Compound  Symmetry  System  expt.  Functional  Result
tetragonal Bi2Sr4O  I4/mmm  -  -  r2SCAN+rVV10  ΔEf -1.7 eV per atom
triclinic metaarsenic acid  P-1  -  -  r2SCAN+rVV10  shear modulus G 23 GPa; tensile modulus 57 GPa
tetragonal ZnHg3Te4  I-42m  -  -  r2SCAN+rVV10  shear modulus G 16 GPa; tensile modulus 42 GPa
MgZn3O4  I4/mmm  -  -  DFT (r2SCAN)  atomic volume 10 Å³ per atom
trigonal SbSe  P-3m1  (0001) surface plane  -  r2SCAN+rVV10  surface formation energy 0.2 J/m2
Ba2CdTe3  Pnma  (100) surface  -  DFT (r2SCAN)  surface formation energy 0.4 J/m2
orthorhombic Fe2Mg2O5  Cmcm  -  -  DFT (r2SCAN)  mass density 4.57 g cm⁻³; E_coh 5.18 eV per atom
monoclinic AlPSe2S2  C2  -  -  hybrid DFT (HSE06)  calculated minimum direct band gap 3.48 eV; mass density 2.28 g cm⁻³; signed distance to the hull of all other phases (positive above) 5 meV/atom
tetragonal In2SiTe  I-42d  -  -  hybrid DFT (HSE06)  calculated bandgap energy 1.1 eV
tetragonal Ir4Fe3  I4/mmm  -  -  DFT (r2SCAN)  atomic volume 13 Å³ per atom
rhombohedral ScLa3O6  R-3  -  -  DFT (r2SCAN)  atomic volume 16 Å³ per atom
tetragonal ZnBeGe2As4  I-4  -  -  DFT (r2SCAN)  calculated bandgap energy 0.9 eV
orthorhombic AlLa3CaSrO8  Amm2  -  -  hybrid DFT (HSE06)  net magnetization 0.0 μB per atom
hexagonal Fe3Nb4  P6/mmm  -  -  DFT (r2SCAN)  mass density 8.42 g cm⁻³; signed distance to the hull of all other phases (positive above) 20 meV/atom; E_coh 5.68 eV per atom; electronic density of states at the Fermi level N(EF) 0.91 per eV per atom
KNaSe3  Cmc21  -  -  DFT (r2SCAN)  mass density 3.38 g cm⁻³; signed distance to the hull of all other phases (positive above) 19 meV/atom; E_coh 2.77 eV per atom
Na3MoO4  Pmn21  -  -  r2SCAN+U  compression modulus 42 GPa
zinc-blende InSb  F-43m  -  bulk modulus = 47 GPa (zincblende)  DFT (r2SCAN)  compression modulus 43 GPa
hexagonal Ru2Sc  P63/mmc  -  -  DFT (r2SCAN)  atomic volume 16 Å³ per atom
orthorhombic CoMnP2  Pmc21  -  -  DFT (r2SCAN)  ΔEf -0.5 eV per atom
V3Cr2Ga  P-3m1  (01-11) surface, no spin  -  DFT-PBEsol  surface formation energy 3.0 J/m2
Zr3HgO  Cmcm  (021) surface  -  DFT (r2SCAN)  surface formation energy 1.6 J/m2
orthorhombic ZrHfN  Pmn21  -  -  DFT (r2SCAN)  compression modulus 190 GPa
monoclinic SnZrF6  P2/c  (010) surface plane  -  r2SCAN+rVV10  surface formation energy 0.2 J/m2
calcite-type vanadium borate  R-3c  -  -  PET-OMat corrected by r2SCAN, by classical dynamics  mean linear thermal expansion coefficient from 300 to 1200 K by molecular dynamics with a DFT-corrected potential 9.0 10⁻⁶/K